[DFT-PBE] CuPt-ordered Ga2AsSb in R3m, (11-20) surface, 8.5 Å film: ionization energy = 4.7 eV
[HSE06@PBE] BeZnSe2 in I-42d, (110) surface, 9.7 Å film: ionization energy = 6.5 eV
[DFT-r2SCAN] (100) alpha-PbO2-type germanium oxide surface in No. 60, 6.5 Å film: ionization energy = 8.8 eV
[HSE06+D3(BJ)] (110) zinc-blende cadmium monoxide surface, 7.2 Å film: ionization energy = 6.5 eV
[DFT-HSE06] (010) GeSi3 surface in No. 11, 7.8 Å film, hydrogen-capped: ionization energy = 5.3 eV
[PBEsol+D3(BJ)] MgZnCl4, 2D sheet: ionization energy = 8.0 eV
[DFT-PBE] indium monoiodide (InI) in No. 63, (001) slab, 11.7 Å film: ionization energy = 5.3 eV
[DFT-PBEsol] (0001) ilmenite-type lithium metaniobate surface, 4.7 Å film: ionization energy = 6.6 eV
[DFT-HSE06] hafnium dioxide (HfO2), slab cut parallel to the (100) plane, about 9 Å thick, with Zr for the outermost Hf: ionization energy = 6.0 eV
[DFT (LDA)] boron nitride (BN) in No. 187, 2D sheet, 4 layers (remark: doubtful): ionization energy = 6.3 eV
[DFT (LDA)] (110) zinc-blende mercury(II) selenide surface in No. 216, 8.7 Å film: ionization energy = 5.4 eV; vs experiment: HgSe (F-43m): ionisation energy 5.8 eV (photoelectric threshold)
[DFT-PBEsol] wurtzite InN in P63mc, (10-10) surface, 15.5 Å film: ionization energy = 5.3 eV